Computed values

[Boltzmann equation in r2SCAN, with Th's mass set to 47.9] ThTi2O6 in C2/c, temperature: 300, mass of: Th, mass: 47.9: relative coherence contribution to the lattice thermal conductivity at 300 K (BTE, r2SCAN, one element's mass changed) = 15.72 %, 4-phonon to total scattering rate ratio τ_4ph⁻¹/τ_tot⁻¹ for heat-carrying modes with one element's mass rescaled (phonon BTE, r2SCAN, 300 K) = 5.7 %, phonon MFP at 50% κL accumulation at 300 K from the r2SCAN BTE with the atomic mass of one element modified = 25.0 nm, a-axis lattice thermal conductivity κ_lat at 300 K with mass substitution on one element (r2SCAN, phonon BTE) = 4.27 W/(m K), b-direction κph at 300 K from the Peierls–Boltzmann equation at the r²SCAN level, with one element assigned a different atomic mass = 4.28 W/(m K), phonon thermal conductivity in the c direction at 300 K from the BTE with r2SCAN force constants and one element assigned a different mass = 6.15 W/(m K)
[Boltzmann equation in r2SCAN+rVV10, with Li's mass set to 23] LiSnN in P63mc, temperature: 300, grain: 20, mass of: Li, mass: 23.0: relative coherence contribution to the lattice thermal conductivity at 300 K (BTE, r2SCAN, one element's mass changed) = 3.47 %, 4-phonon to total scattering rate ratio τ_4ph⁻¹/τ_tot⁻¹ for heat-carrying modes with one element's mass rescaled (phonon BTE, r2SCAN, 300 K) = 17.6 %, phonon MFP at 50% κL accumulation at 300 K from the r2SCAN BTE with the atomic mass of one element modified = 15.3 nm, a-axis lattice thermal conductivity κ_lat at 300 K with mass substitution on one element (r2SCAN, phonon BTE) = 5.08 W/(m K), b-direction κph at 300 K from the Peierls–Boltzmann equation at the r²SCAN level, with one element assigned a different atomic mass = 5.08 W/(m K), phonon thermal conductivity in the c direction at 300 K from the BTE with r2SCAN force constants and one element assigned a different mass = 1.85 W/(m K)
[Boltzmann equation in r2SCAN, with Sc's mass set to 88.9] zircon ScVO4, temperature: 300, mass of: Sc, mass: 88.9: relative coherence contribution to the lattice thermal conductivity at 300 K (BTE, r2SCAN, one element's mass changed) = 18.39 %, 4-phonon to total scattering rate ratio τ_4ph⁻¹/τ_tot⁻¹ for heat-carrying modes with one element's mass rescaled (phonon BTE, r2SCAN, 300 K) = 14.0 %, phonon MFP at 50% κL accumulation at 300 K from the r2SCAN BTE with the atomic mass of one element modified = 3.0 nm, a-axis lattice thermal conductivity κ_lat at 300 K with mass substitution on one element (r2SCAN, phonon BTE) = 3.28 W/(m K), b-direction κph at 300 K from the Peierls–Boltzmann equation at the r²SCAN level, with one element assigned a different atomic mass = 3.28 W/(m K), phonon thermal conductivity in the c direction at 300 K from the BTE with r2SCAN force constants and one element assigned a different mass = 3.22 W/(m K)
[Boltzmann equation in r2SCAN+rVV10, with Zn's mass set to 112.4] MgZnTeSe in R3m, temperature: 300, mass of: Zn, mass: 112.4: relative coherence contribution to the lattice thermal conductivity at 300 K (BTE, r2SCAN, one element's mass changed) = 0.58 %, 4-phonon to total scattering rate ratio τ_4ph⁻¹/τ_tot⁻¹ for heat-carrying modes with one element's mass rescaled (phonon BTE, r2SCAN, 300 K) = 16.5 %, phonon MFP at 50% κL accumulation at 300 K from the r2SCAN BTE with the atomic mass of one element modified = 88.2 nm, a-axis lattice thermal conductivity κ_lat at 300 K with mass substitution on one element (r2SCAN, phonon BTE) = 12.13 W/(m K), b-direction κph at 300 K from the Peierls–Boltzmann equation at the r²SCAN level, with one element assigned a different atomic mass = 12.13 W/(m K), phonon thermal conductivity in the c direction at 300 K from the BTE with r2SCAN force constants and one element assigned a different mass = 9.12 W/(m K)
[Boltzmann equation in r2SCAN, with Al's mass set to 69.7] Al2MoO6 in P4_2/mnm, temperature: 300, mass of: Al, mass: 69.7: relative coherence contribution to the lattice thermal conductivity at 300 K (BTE, r2SCAN, one element's mass changed) = 7.23 %, 4-phonon to total scattering rate ratio τ_4ph⁻¹/τ_tot⁻¹ for heat-carrying modes with one element's mass rescaled (phonon BTE, r2SCAN, 300 K) = 5.8 %, phonon MFP at 50% κL accumulation at 300 K from the r2SCAN BTE with the atomic mass of one element modified = 22.9 nm, a-axis lattice thermal conductivity κ_lat at 300 K with mass substitution on one element (r2SCAN, phonon BTE) = 10.96 W/(m K), b-direction κph at 300 K from the Peierls–Boltzmann equation at the r²SCAN level, with one element assigned a different atomic mass = 10.96 W/(m K), phonon thermal conductivity in the c direction at 300 K from the BTE with r2SCAN force constants and one element assigned a different mass = 10.37 W/(m K)
[Boltzmann equation in r2SCAN, with Ga's mass set to 114.8] Sc3GaS6 in R3, temperature: 300, mass of: Ga, mass: 114.8: relative coherence contribution to the lattice thermal conductivity at 300 K (BTE, r2SCAN, one element's mass changed) = 33.00 %, 4-phonon to total scattering rate ratio τ_4ph⁻¹/τ_tot⁻¹ for heat-carrying modes with one element's mass rescaled (phonon BTE, r2SCAN, 300 K) = 18.0 %, phonon MFP at 50% κL accumulation at 300 K from the r2SCAN BTE with the atomic mass of one element modified = 12.6 nm, a-axis lattice thermal conductivity κ_lat at 300 K with mass substitution on one element (r2SCAN, phonon BTE) = 1.17 W/(m K), b-direction κph at 300 K from the Peierls–Boltzmann equation at the r²SCAN level, with one element assigned a different atomic mass = 1.17 W/(m K), phonon thermal conductivity in the c direction at 300 K from the BTE with r2SCAN force constants and one element assigned a different mass = 1.28 W/(m K)
[Boltzmann equation in r2SCAN, with Si's mass set to 73] AlSiCN in Pmn2_1, temperature: 300, mass of: Si, mass: 73.0: relative coherence contribution to the lattice thermal conductivity at 300 K (BTE, r2SCAN, one element's mass changed) = 0.03 %, 4-phonon to total scattering rate ratio τ_4ph⁻¹/τ_tot⁻¹ for heat-carrying modes with one element's mass rescaled (phonon BTE, r2SCAN, 300 K) = 1.4 %, phonon MFP at 50% κL accumulation at 300 K from the r2SCAN BTE with the atomic mass of one element modified = 542.4 nm, a-axis lattice thermal conductivity κ_lat at 300 K with mass substitution on one element (r2SCAN, phonon BTE) = 234.79 W/(m K), b-direction κph at 300 K from the Peierls–Boltzmann equation at the r²SCAN level, with one element assigned a different atomic mass = 160.26 W/(m K), phonon thermal conductivity in the c direction at 300 K from the BTE with r2SCAN force constants and one element assigned a different mass = 183.08 W/(m K)
[Boltzmann equation in r2SCAN+rVV10, with Cd's mass set to 9] Cu2CdGeTe4 in I-42m, temperature: 300, mass of: Cd, mass: 9.0: relative coherence contribution to the lattice thermal conductivity at 300 K (BTE, r2SCAN, one element's mass changed) = 1.19 %, 4-phonon to total scattering rate ratio τ_4ph⁻¹/τ_tot⁻¹ for heat-carrying modes with one element's mass rescaled (phonon BTE, r2SCAN, 300 K) = 17.8 %, phonon MFP at 50% κL accumulation at 300 K from the r2SCAN BTE with the atomic mass of one element modified = 107.9 nm, a-axis lattice thermal conductivity κ_lat at 300 K with mass substitution on one element (r2SCAN, phonon BTE) = 7.14 W/(m K), b-direction κph at 300 K from the Peierls–Boltzmann equation at the r²SCAN level, with one element assigned a different atomic mass = 7.14 W/(m K), phonon thermal conductivity in the c direction at 300 K from the BTE with r2SCAN force constants and one element assigned a different mass = 5.36 W/(m K)
[Boltzmann equation in r2SCAN+rVV10, with Sr's mass set to 31] Li4SrP2 in R-3m, temperature: 300, mass of: Sr, mass: 31.0 (remark: relaxed again to a volume 8% larger than its try's): relative coherence contribution to the lattice thermal conductivity at 300 K (BTE, r2SCAN, one element's mass changed) = 5.11 %, 4-phonon to total scattering rate ratio τ_4ph⁻¹/τ_tot⁻¹ for heat-carrying modes with one element's mass rescaled (phonon BTE, r2SCAN, 300 K) = 8.6 %, phonon MFP at 50% κL accumulation at 300 K from the r2SCAN BTE with the atomic mass of one element modified = 14.9 nm, a-axis lattice thermal conductivity κ_lat at 300 K with mass substitution on one element (r2SCAN, phonon BTE) = 5.70 W/(m K), b-direction κph at 300 K from the Peierls–Boltzmann equation at the r²SCAN level, with one element assigned a different atomic mass = 5.70 W/(m K), phonon thermal conductivity in the c direction at 300 K from the BTE with r2SCAN force constants and one element assigned a different mass = 4.27 W/(m K)
[Boltzmann equation in r2SCAN+rVV10, with Zn's mass set to 112.4] Cu2ZnGeTe2Se2 in C2, temperature: 300, mass of: Zn, mass: 112.4: relative coherence contribution to the lattice thermal conductivity at 300 K (BTE, r2SCAN, one element's mass changed) = 1.32 %, 4-phonon to total scattering rate ratio τ_4ph⁻¹/τ_tot⁻¹ for heat-carrying modes with one element's mass rescaled (phonon BTE, r2SCAN, 300 K) = 13.3 %, phonon MFP at 50% κL accumulation at 300 K from the r2SCAN BTE with the atomic mass of one element modified = 147.6 nm, a-axis lattice thermal conductivity κ_lat at 300 K with mass substitution on one element (r2SCAN, phonon BTE) = 6.34 W/(m K), b-direction κph at 300 K from the Peierls–Boltzmann equation at the r²SCAN level, with one element assigned a different atomic mass = 6.31 W/(m K), phonon thermal conductivity in the c direction at 300 K from the BTE with r2SCAN force constants and one element assigned a different mass = 6.59 W/(m K)
[Boltzmann equation in r2SCAN+rVV10, with Te's mass set to 79] La2TeS2 in P-3m1, temperature: 300, mass of: Te, mass: 79.0: relative coherence contribution to the lattice thermal conductivity at 300 K (BTE, r2SCAN, one element's mass changed) = 1.00 %, 4-phonon to total scattering rate ratio τ_4ph⁻¹/τ_tot⁻¹ for heat-carrying modes with one element's mass rescaled (phonon BTE, r2SCAN, 300 K) = 7.0 %, phonon MFP at 50% κL accumulation at 300 K from the r2SCAN BTE with the atomic mass of one element modified = 38.0 nm, a-axis lattice thermal conductivity κ_lat at 300 K with mass substitution on one element (r2SCAN, phonon BTE) = 4.88 W/(m K), b-direction κph at 300 K from the Peierls–Boltzmann equation at the r²SCAN level, with one element assigned a different atomic mass = 4.88 W/(m K), phonon thermal conductivity in the c direction at 300 K from the BTE with r2SCAN force constants and one element assigned a different mass = 4.76 W/(m K)
[Boltzmann equation in r2SCAN+D4, with Ge's mass set to 184] BiGeTe3 in P-31m, temperature: 300, mass of: Ge, mass: 184.0: relative coherence contribution to the lattice thermal conductivity at 300 K (BTE, r2SCAN, one element's mass changed) = 3.57 %, 4-phonon to total scattering rate ratio τ_4ph⁻¹/τ_tot⁻¹ for heat-carrying modes with one element's mass rescaled (phonon BTE, r2SCAN, 300 K) = 9.1 %, phonon MFP at 50% κL accumulation at 300 K from the r2SCAN BTE with the atomic mass of one element modified = 49.6 nm, a-axis lattice thermal conductivity κ_lat at 300 K with mass substitution on one element (r2SCAN, phonon BTE) = 2.63 W/(m K), b-direction κph at 300 K from the Peierls–Boltzmann equation at the r²SCAN level, with one element assigned a different atomic mass = 2.63 W/(m K), phonon thermal conductivity in the c direction at 300 K from the BTE with r2SCAN force constants and one element assigned a different mass = 0.69 W/(m K)
[Boltzmann equation in r2SCAN, with Bi's mass set to 140.9] zircon-type BiVO4, temperature: 300, grain: 20, mass of: Bi, mass: 140.9: relative coherence contribution to the lattice thermal conductivity at 300 K (BTE, r2SCAN, one element's mass changed) = 24.10 %, 4-phonon to total scattering rate ratio τ_4ph⁻¹/τ_tot⁻¹ for heat-carrying modes with one element's mass rescaled (phonon BTE, r2SCAN, 300 K) = 18.3 %, phonon MFP at 50% κL accumulation at 300 K from the r2SCAN BTE with the atomic mass of one element modified = 5.2 nm, a-axis lattice thermal conductivity κ_lat at 300 K with mass substitution on one element (r2SCAN, phonon BTE) = 1.68 W/(m K), b-direction κph at 300 K from the Peierls–Boltzmann equation at the r²SCAN level, with one element assigned a different atomic mass = 1.68 W/(m K), phonon thermal conductivity in the c direction at 300 K from the BTE with r2SCAN force constants and one element assigned a different mass = 2.62 W/(m K)
[Boltzmann equation in r2SCAN, with Sr's mass set to 30] SrNb8O14 in Pbam, temperature: 300, mass of: Sr, mass: 30.0: relative coherence contribution to the lattice thermal conductivity at 300 K (BTE, r2SCAN, one element's mass changed) = 11.68 %, 4-phonon to total scattering rate ratio τ_4ph⁻¹/τ_tot⁻¹ for heat-carrying modes with one element's mass rescaled (phonon BTE, r2SCAN, 300 K) = 8.2 %, phonon MFP at 50% κL accumulation at 300 K from the r2SCAN BTE with the atomic mass of one element modified = 36.8 nm, a-axis lattice thermal conductivity κ_lat at 300 K with mass substitution on one element (r2SCAN, phonon BTE) = 3.50 W/(m K), b-direction κph at 300 K from the Peierls–Boltzmann equation at the r²SCAN level, with one element assigned a different atomic mass = 4.34 W/(m K), phonon thermal conductivity in the c direction at 300 K from the BTE with r2SCAN force constants and one element assigned a different mass = 6.26 W/(m K)
[Boltzmann equation in r2SCAN, with In's mass set to 27] InAlO3 in P6_3/mmc, temperature: 300, mass of: In, mass: 27.0: relative coherence contribution to the lattice thermal conductivity at 300 K (BTE, r2SCAN, one element's mass changed) = 1.52 %, 4-phonon to total scattering rate ratio τ_4ph⁻¹/τ_tot⁻¹ for heat-carrying modes with one element's mass rescaled (phonon BTE, r2SCAN, 300 K) = 2.8 %, phonon MFP at 50% κL accumulation at 300 K from the r2SCAN BTE with the atomic mass of one element modified = 38.5 nm, a-axis lattice thermal conductivity κ_lat at 300 K with mass substitution on one element (r2SCAN, phonon BTE) = 41.07 W/(m K), b-direction κph at 300 K from the Peierls–Boltzmann equation at the r²SCAN level, with one element assigned a different atomic mass = 41.07 W/(m K), phonon thermal conductivity in the c direction at 300 K from the BTE with r2SCAN force constants and one element assigned a different mass = 40.06 W/(m K)
[Boltzmann equation in r2SCAN, with O's mass set to 1] 9R-BaGeO3 in R-3m, temperature: 300, mass of: O, mass: 1.0: relative coherence contribution to the lattice thermal conductivity at 300 K (BTE, r2SCAN, one element's mass changed) = 2.40 %, 4-phonon to total scattering rate ratio τ_4ph⁻¹/τ_tot⁻¹ for heat-carrying modes with one element's mass rescaled (phonon BTE, r2SCAN, 300 K) = 6.1 %, phonon MFP at 50% κL accumulation at 300 K from the r2SCAN BTE with the atomic mass of one element modified = 78.7 nm, a-axis lattice thermal conductivity κ_lat at 300 K with mass substitution on one element (r2SCAN, phonon BTE) = 8.80 W/(m K), b-direction κph at 300 K from the Peierls–Boltzmann equation at the r²SCAN level, with one element assigned a different atomic mass = 8.80 W/(m K), phonon thermal conductivity in the c direction at 300 K from the BTE with r2SCAN force constants and one element assigned a different mass = 8.77 W/(m K)
[Boltzmann equation in r2SCAN, with Al's mass set to 69] ZnAl2GeN4 in Pmn2_1, temperature: 300, mass of: Al, mass: 69.0: relative coherence contribution to the lattice thermal conductivity at 300 K (BTE, r2SCAN, one element's mass changed) = 0.22 %, 4-phonon to total scattering rate ratio τ_4ph⁻¹/τ_tot⁻¹ for heat-carrying modes with one element's mass rescaled (phonon BTE, r2SCAN, 300 K) = 3.3 %, phonon MFP at 50% κL accumulation at 300 K from the r2SCAN BTE with the atomic mass of one element modified = 522.0 nm, a-axis lattice thermal conductivity κ_lat at 300 K with mass substitution on one element (r2SCAN, phonon BTE) = 91.97 W/(m K), b-direction κph at 300 K from the Peierls–Boltzmann equation at the r²SCAN level, with one element assigned a different atomic mass = 91.71 W/(m K), phonon thermal conductivity in the c direction at 300 K from the BTE with r2SCAN force constants and one element assigned a different mass = 99.27 W/(m K)
[Boltzmann equation in r2SCAN, with La's mass set to 45] beta-LaSc3(BO3)4, temperature: 300, mass of: La, mass: 45.0: relative coherence contribution to the lattice thermal conductivity at 300 K (BTE, r2SCAN, one element's mass changed) = 19.84 %, 4-phonon to total scattering rate ratio τ_4ph⁻¹/τ_tot⁻¹ for heat-carrying modes with one element's mass rescaled (phonon BTE, r2SCAN, 300 K) = 24.6 %, phonon MFP at 50% κL accumulation at 300 K from the r2SCAN BTE with the atomic mass of one element modified = 6.2 nm, a-axis lattice thermal conductivity κ_lat at 300 K with mass substitution on one element (r2SCAN, phonon BTE) = 3.61 W/(m K), b-direction κph at 300 K from the Peierls–Boltzmann equation at the r²SCAN level, with one element assigned a different atomic mass = 3.61 W/(m K), phonon thermal conductivity in the c direction at 300 K from the BTE with r2SCAN force constants and one element assigned a different mass = 3.50 W/(m K)
[Boltzmann equation in r2SCAN, with Os's mass set to 101.1] OsSn in P2_13, temperature: 300, mass of: Os, mass: 101.1: relative coherence contribution to the lattice thermal conductivity at 300 K (BTE, r2SCAN, one element's mass changed) = 3.73 %, 4-phonon to total scattering rate ratio τ_4ph⁻¹/τ_tot⁻¹ for heat-carrying modes with one element's mass rescaled (phonon BTE, r2SCAN, 300 K) = 4.9 %, phonon MFP at 50% κL accumulation at 300 K from the r2SCAN BTE with the atomic mass of one element modified = 17.2 nm, a-axis lattice thermal conductivity κ_lat at 300 K with mass substitution on one element (r2SCAN, phonon BTE) = 4.43 W/(m K), b-direction κph at 300 K from the Peierls–Boltzmann equation at the r²SCAN level, with one element assigned a different atomic mass = 4.43 W/(m K), phonon thermal conductivity in the c direction at 300 K from the BTE with r2SCAN force constants and one element assigned a different mass = 4.43 W/(m K)
[Boltzmann equation in r2SCAN, with S's mass set to 79] Dy2TeS2 in Immm, temperature: 300, mass of: S, mass: 79.0: relative coherence contribution to the lattice thermal conductivity at 300 K (BTE, r2SCAN, one element's mass changed) = 2.25 %, 4-phonon to total scattering rate ratio τ_4ph⁻¹/τ_tot⁻¹ for heat-carrying modes with one element's mass rescaled (phonon BTE, r2SCAN, 300 K) = 21.7 %, phonon MFP at 50% κL accumulation at 300 K from the r2SCAN BTE with the atomic mass of one element modified = 16.7 nm, a-axis lattice thermal conductivity κ_lat at 300 K with mass substitution on one element (r2SCAN, phonon BTE) = 4.29 W/(m K), b-direction κph at 300 K from the Peierls–Boltzmann equation at the r²SCAN level, with one element assigned a different atomic mass = 4.08 W/(m K), phonon thermal conductivity in the c direction at 300 K from the BTE with r2SCAN force constants and one element assigned a different mass = 2.14 W/(m K)
[Boltzmann equation in r2SCAN, with Pt's mass set to 57.5] ZnPt3O6 in Cmmm, temperature: 300, mass of: Pt, mass: 57.5: relative coherence contribution to the lattice thermal conductivity at 300 K (BTE, r2SCAN, one element's mass changed) = 1.82 %, 4-phonon to total scattering rate ratio τ_4ph⁻¹/τ_tot⁻¹ for heat-carrying modes with one element's mass rescaled (phonon BTE, r2SCAN, 300 K) = 12.2 %, phonon MFP at 50% κL accumulation at 300 K from the r2SCAN BTE with the atomic mass of one element modified = 35.8 nm, a-axis lattice thermal conductivity κ_lat at 300 K with mass substitution on one element (r2SCAN, phonon BTE) = 16.36 W/(m K), b-direction κph at 300 K from the Peierls–Boltzmann equation at the r²SCAN level, with one element assigned a different atomic mass = 13.91 W/(m K), phonon thermal conductivity in the c direction at 300 K from the BTE with r2SCAN force constants and one element assigned a different mass = 25.33 W/(m K)
[Boltzmann equation in r2SCAN+rVV10, with Cd's mass set to 24.3] spinel Y2CdSe4 in Fd-3m, temperature: 300, grain: 50, mass of: Cd, mass: 24.3: relative coherence contribution to the lattice thermal conductivity at 300 K (BTE, r2SCAN, one element's mass changed) = 4.47 %, 4-phonon to total scattering rate ratio τ_4ph⁻¹/τ_tot⁻¹ for heat-carrying modes with one element's mass rescaled (phonon BTE, r2SCAN, 300 K) = 12.0 %, phonon MFP at 50% κL accumulation at 300 K from the r2SCAN BTE with the atomic mass of one element modified = 78.8 nm, a-axis lattice thermal conductivity κ_lat at 300 K with mass substitution on one element (r2SCAN, phonon BTE) = 4.81 W/(m K), b-direction κph at 300 K from the Peierls–Boltzmann equation at the r²SCAN level, with one element assigned a different atomic mass = 4.81 W/(m K), phonon thermal conductivity in the c direction at 300 K from the BTE with r2SCAN force constants and one element assigned a different mass = 4.81 W/(m K)
[Boltzmann equation in r2SCAN, with Lu's mass set to 45] pyrochlore Lu2Sn2O7, temperature: 300, mass of: Lu, mass: 45.0: relative coherence contribution to the lattice thermal conductivity at 300 K (BTE, r2SCAN, one element's mass changed) = 18.45 %, 4-phonon to total scattering rate ratio τ_4ph⁻¹/τ_tot⁻¹ for heat-carrying modes with one element's mass rescaled (phonon BTE, r2SCAN, 300 K) = 10.1 %, phonon MFP at 50% κL accumulation at 300 K from the r2SCAN BTE with the atomic mass of one element modified = 57.0 nm, a-axis lattice thermal conductivity κ_lat at 300 K with mass substitution on one element (r2SCAN, phonon BTE) = 4.01 W/(m K), b-direction κph at 300 K from the Peierls–Boltzmann equation at the r²SCAN level, with one element assigned a different atomic mass = 4.01 W/(m K), phonon thermal conductivity in the c direction at 300 K from the BTE with r2SCAN force constants and one element assigned a different mass = 4.01 W/(m K)
[Boltzmann equation in r2SCAN+rVV10, with P's mass set to 74.9] chalcopyrite MgSnP2, temperature: 300, mass of: P, mass: 74.9: relative coherence contribution to the lattice thermal conductivity at 300 K (BTE, r2SCAN, one element's mass changed) = 0.88 %, 4-phonon to total scattering rate ratio τ_4ph⁻¹/τ_tot⁻¹ for heat-carrying modes with one element's mass rescaled (phonon BTE, r2SCAN, 300 K) = 8.9 %, phonon MFP at 50% κL accumulation at 300 K from the r2SCAN BTE with the atomic mass of one element modified = 254.5 nm, a-axis lattice thermal conductivity κ_lat at 300 K with mass substitution on one element (r2SCAN, phonon BTE) = 16.72 W/(m K), b-direction κph at 300 K from the Peierls–Boltzmann equation at the r²SCAN level, with one element assigned a different atomic mass = 16.72 W/(m K), phonon thermal conductivity in the c direction at 300 K from the BTE with r2SCAN force constants and one element assigned a different mass = 18.19 W/(m K)
[Boltzmann equation in r2SCAN, with Ti's mass set to 183.8] beta-Al2TiO5 in Cmcm, temperature: 300, grain: 20, mass of: Ti, mass: 183.8: relative coherence contribution to the lattice thermal conductivity at 300 K (BTE, r2SCAN, one element's mass changed) = 6.18 %, 4-phonon to total scattering rate ratio τ_4ph⁻¹/τ_tot⁻¹ for heat-carrying modes with one element's mass rescaled (phonon BTE, r2SCAN, 300 K) = 8.4 %, phonon MFP at 50% κL accumulation at 300 K from the r2SCAN BTE with the atomic mass of one element modified = 152.4 nm, a-axis lattice thermal conductivity κ_lat at 300 K with mass substitution on one element (r2SCAN, phonon BTE) = 10.78 W/(m K), b-direction κph at 300 K from the Peierls–Boltzmann equation at the r²SCAN level, with one element assigned a different atomic mass = 10.87 W/(m K), phonon thermal conductivity in the c direction at 300 K from the BTE with r2SCAN force constants and one element assigned a different mass = 9.06 W/(m K)
[Boltzmann equation in r2SCAN, with O's mass set to 32] AcOCl in P4/nmm, temperature: 300, mass of: O, mass: 32.0: relative coherence contribution to the lattice thermal conductivity at 300 K (BTE, r2SCAN, one element's mass changed) = 2.19 %, 4-phonon to total scattering rate ratio τ_4ph⁻¹/τ_tot⁻¹ for heat-carrying modes with one element's mass rescaled (phonon BTE, r2SCAN, 300 K) = 6.6 %, phonon MFP at 50% κL accumulation at 300 K from the r2SCAN BTE with the atomic mass of one element modified = 17.4 nm, a-axis lattice thermal conductivity κ_lat at 300 K with mass substitution on one element (r2SCAN, phonon BTE) = 5.93 W/(m K), b-direction κph at 300 K from the Peierls–Boltzmann equation at the r²SCAN level, with one element assigned a different atomic mass = 5.93 W/(m K), phonon thermal conductivity in the c direction at 300 K from the BTE with r2SCAN force constants and one element assigned a different mass = 1.94 W/(m K)
[Boltzmann equation in r2SCAN, with Nb's mass set to 45] monoclinic wolframite ScNbO4, temperature: 300, mass of: Nb, mass: 45.0: relative coherence contribution to the lattice thermal conductivity at 300 K (BTE, r2SCAN, one element's mass changed) = 6.00 %, 4-phonon to total scattering rate ratio τ_4ph⁻¹/τ_tot⁻¹ for heat-carrying modes with one element's mass rescaled (phonon BTE, r2SCAN, 300 K) = 4.1 %, phonon MFP at 50% κL accumulation at 300 K from the r2SCAN BTE with the atomic mass of one element modified = 20.3 nm, a-axis lattice thermal conductivity κ_lat at 300 K with mass substitution on one element (r2SCAN, phonon BTE) = 9.60 W/(m K), b-direction κph at 300 K from the Peierls–Boltzmann equation at the r²SCAN level, with one element assigned a different atomic mass = 6.57 W/(m K), phonon thermal conductivity in the c direction at 300 K from the BTE with r2SCAN force constants and one element assigned a different mass = 11.38 W/(m K)
[Boltzmann equation in r2SCAN, with S's mass set to 14] ZnInPS in R3m, temperature: 300, mass of: S, mass: 14.0: relative coherence contribution to the lattice thermal conductivity at 300 K (BTE, r2SCAN, one element's mass changed) = 1.00 %, 4-phonon to total scattering rate ratio τ_4ph⁻¹/τ_tot⁻¹ for heat-carrying modes with one element's mass rescaled (phonon BTE, r2SCAN, 300 K) = 15.0 %, phonon MFP at 50% κL accumulation at 300 K from the r2SCAN BTE with the atomic mass of one element modified = 185.6 nm, a-axis lattice thermal conductivity κ_lat at 300 K with mass substitution on one element (r2SCAN, phonon BTE) = 15.29 W/(m K), b-direction κph at 300 K from the Peierls–Boltzmann equation at the r²SCAN level, with one element assigned a different atomic mass = 15.29 W/(m K), phonon thermal conductivity in the c direction at 300 K from the BTE with r2SCAN force constants and one element assigned a different mass = 17.45 W/(m K)
[Boltzmann equation in r2SCAN, with O's mass set to 86] GaGeO3 in P-31m, temperature: 300, mass of: O, mass: 86.0: relative coherence contribution to the lattice thermal conductivity at 300 K (BTE, r2SCAN, one element's mass changed) = 2.47 %, 4-phonon to total scattering rate ratio τ_4ph⁻¹/τ_tot⁻¹ for heat-carrying modes with one element's mass rescaled (phonon BTE, r2SCAN, 300 K) = 3.5 %, phonon MFP at 50% κL accumulation at 300 K from the r2SCAN BTE with the atomic mass of one element modified = 69.7 nm, a-axis lattice thermal conductivity κ_lat at 300 K with mass substitution on one element (r2SCAN, phonon BTE) = 17.09 W/(m K), b-direction κph at 300 K from the Peierls–Boltzmann equation at the r²SCAN level, with one element assigned a different atomic mass = 17.09 W/(m K), phonon thermal conductivity in the c direction at 300 K from the BTE with r2SCAN force constants and one element assigned a different mass = 11.11 W/(m K)
[Boltzmann equation in r2SCAN+rVV10, with Ge's mass set to 118.7] 1T-GeS2, temperature: 300, mass of: Ge, mass: 118.7: relative coherence contribution to the lattice thermal conductivity at 300 K (BTE, r2SCAN, one element's mass changed) = 1.00 %, 4-phonon to total scattering rate ratio τ_4ph⁻¹/τ_tot⁻¹ for heat-carrying modes with one element's mass rescaled (phonon BTE, r2SCAN, 300 K) = 4.0 %, phonon MFP at 50% κL accumulation at 300 K from the r2SCAN BTE with the atomic mass of one element modified = 43.9 nm, a-axis lattice thermal conductivity κ_lat at 300 K with mass substitution on one element (r2SCAN, phonon BTE) = 10.60 W/(m K), b-direction κph at 300 K from the Peierls–Boltzmann equation at the r²SCAN level, with one element assigned a different atomic mass = 10.60 W/(m K), phonon thermal conductivity in the c direction at 300 K from the BTE with r2SCAN force constants and one element assigned a different mass = 1.89 W/(m K)
[Boltzmann equation in r2SCAN, with Cd's mass set to 40.1] Cd2UO5 in C2/c, temperature: 300, mass of: Cd, mass: 40.1: relative coherence contribution to the lattice thermal conductivity at 300 K (BTE, r2SCAN, one element's mass changed) = 29.56 %, 4-phonon to total scattering rate ratio τ_4ph⁻¹/τ_tot⁻¹ for heat-carrying modes with one element's mass rescaled (phonon BTE, r2SCAN, 300 K) = 21.9 %, phonon MFP at 50% κL accumulation at 300 K from the r2SCAN BTE with the atomic mass of one element modified = 4.6 nm, a-axis lattice thermal conductivity κ_lat at 300 K with mass substitution on one element (r2SCAN, phonon BTE) = 2.29 W/(m K), b-direction κph at 300 K from the Peierls–Boltzmann equation at the r²SCAN level, with one element assigned a different atomic mass = 1.66 W/(m K), phonon thermal conductivity in the c direction at 300 K from the BTE with r2SCAN force constants and one element assigned a different mass = 1.56 W/(m K)
[Boltzmann equation in r2SCAN, with Zn's mass set to 9] ZnGeAsP in I2_12_12_1, temperature: 300, mass of: Zn, mass: 9.0: relative coherence contribution to the lattice thermal conductivity at 300 K (BTE, r2SCAN, one element's mass changed) = 0.00 %, 4-phonon to total scattering rate ratio τ_4ph⁻¹/τ_tot⁻¹ for heat-carrying modes with one element's mass rescaled (phonon BTE, r2SCAN, 300 K) = 7.0 %, phonon MFP at 50% κL accumulation at 300 K from the r2SCAN BTE with the atomic mass of one element modified = 320.0 nm, a-axis lattice thermal conductivity κ_lat at 300 K with mass substitution on one element (r2SCAN, phonon BTE) = 32.11 W/(m K), b-direction κph at 300 K from the Peierls–Boltzmann equation at the r²SCAN level, with one element assigned a different atomic mass = 33.38 W/(m K), phonon thermal conductivity in the c direction at 300 K from the BTE with r2SCAN force constants and one element assigned a different mass = 30.71 W/(m K)